At the r2SCAN meta-GGA level, Au-site In (5-fold site) in La2Au3AgSi4 (P-4m2) (substituted fraction x = 1/12) shows a cell length a of 4.426 angstrom, a cell parameter along the c axis of 10.21 angstrom, an average of the 5 shortest interatomic distances from the doping site of 2.670 angstrom and a ΔV/V (per-atom volumes) of 1.099 %. At the r2SCAN meta-GGA level, ZrCu9Zn2 (C2/m) shows a cell length a of 8.367 angstrom, a b-axis length of 4.831 angstrom and a cell parameter along the c axis of 8.281 angstrom. At the HSE06 hybrid DFT level, AgAlSTe (Cc) shows a cell length a of 8.567 angstrom, a b-axis length of 8.589 angstrom, a cell parameter along the c axis of 6.872 angstrom, a volumetric mass density of 4.760 g/cm3, an average nearest-neighbor distance of 2.437 angstrom and an angle between the a and c axes of the conventional cell of 125.6 degrees. According to r2SCAN meta-GGA, SnGe2N4 (I-42d) has a cell length a of 7.016 angstrom and a cell parameter along the c axis of 7.059 angstrom. At the r2SCAN meta-GGA level, MgRhZn (I4/mmm) shows a cell length a of 3.748 angstrom, a cell parameter along the c axis of 13.61 angstrom, a volumetric mass density of 6.689 g/cm3, an average nearest-neighbor distance of 2.583 angstrom and a shortest interatomic distance of 2.536 angstrom. According to DFT (PBEsol), NbNi8 (I4/mmm) has a cell length a of 7.487 angstrom, a cell parameter along the c axis of 3.541 angstrom, a volumetric mass density of 9.410 g/cm3, an average nearest-neighbor distance of 2.456 angstrom and a shortest interatomic distance of 2.446 angstrom. At the r2SCAN meta-GGA level, SrRhAl4Si2 (P4/mmm) shows a cell length a of 4.200 angstrom and a cell parameter along the c axis of 8.325 angstrom. According to r2SCAN meta-GGA, Ge-site In in Hf2PdGe2 (P4/mbm) (substituted fraction x = 1/12) has a cell length a of 6.604 angstrom, a cell parameter along the c axis of 4.051 angstrom, an average of the 9 shortest interatomic distances from the doping site of 2.811 angstrom and a ΔV/V (per-atom volumes) of 1.628 %.